{"compound": "a-InGaZnO4 (low density, 5.53 g/cc)", "system": "In atom (with a share of the trapped electrons; neighbours O at 2.14, 2.18 and 2.22 Å; nearest metal In at 3.05 Å; 4.12 Å from the defect) at interstitial H (charge -1; as a hydroxyl; nearest metals Ga at 2.4 Å, Ga at 2.5 Å, Zn at 2.5 Å, Zn at 2.7 Å and In at 2.9 Å)", "method": "r²SCAN", "remark": "a learned potential made the glass; metals trap two of the electrons, and in HSE06 such forms are almost never as stable as charge +1; includes a lasting rearrangement of the glass", "gain ΔNs in sphere-integrated s-state occupation, referenced to the same atom in the defect-free system": 0.21}
{"compound": "Si(100)-(2×1), with one H on each dimer atom", "system": "tricarbonyl(cycloheptatriene)molybdenum adsorbed, 1.18 nm² cell", "method": "transition-state theory on optB88-vdW//r2SCAN+rVV10", "remark": "not checked against measurements", "log10[k_des,mol (s⁻¹)] at 150 °C": 10.6, "log10[k_des,mol (s⁻¹)] at 250 °C": 12.0, "log10[k_des,mol (s⁻¹)] at 350 °C": 12.9}
{"compound": "the bcc Mo(001) / 28.5 O atoms per nm² / bcc Mo(001) junction", "system": "listed from the bottom up, close-packed rows parallel", "method": "LDA + Landauer transport", "remark": "the same calculation in r2SCAN missed its lab check on sharp joins of pure metals; an idealized interface; its magnetic state is unsure; a lower structure may exist", "areal resistance [fΩ m²]": 6.88, "mean electron reflection probability [%]": 89.8, "Landauer conductance divided by cross-sectional area [×10¹⁵ S/m²]": 0.1305}
{"compound": "orthorhombic titanium monosilicide", "space_group": "Pnma", "system": "nitrogen displaced off-center from the silicon lattice site", "method": "RPBE", "remark": "not checked against measurements", "E_f − E_f,min for N sites, Ti-rich limit bounded by zero native defect formation energy [eV]": 0.00, "E_f − E_f,min for N sites, Si-rich limit bounded by zero native defect formation energy [eV]": 1.38, "relative formation energy of N (most stable site = 0) at chemical potentials midway between the two limits [eV]": 0.00}